Calculated properties

When trigonal Bi2PbTe2 in #164 (wavelength: 350, thickness: 10) is calculated with PBEsol, the reflectivity at 350 nm is 78 %, the plasmonic FOM (−Re ε/Im ε) at 350 nm is 2.09, the L* is 90, the a* is 0.00, the yellowness (b*) is -1 and the CIE 1976 a,b chroma is 1.